| Compound | Space group | System | Theory | Remark | Result |
|---|---|---|---|---|---|
| Rb2PdI2Br4 | I4/mmm | neutral I-on-Br antisite defect, 36-atom cell, chemical potentials of the pure elements | AM05 | doubtful: it includes the strain energy of another functional's geometry | formation energy 0.35 eV |
| Ti2Fe3Sb2 | R3m | (11-20) surface, 6.3 Å film | HSE06 hybrid DFT | - | calculated band gap 0.46 eV |